Computed values

HSE run on NbPt2SeS2Te3 in Cm (remark: doubtful: it includes the strain energy of another functional's geometry) finished: energy of mixing from NbPt2Se3Te3 and NbPt2S3Te3 in the Cm structure = -10.05 meV/atom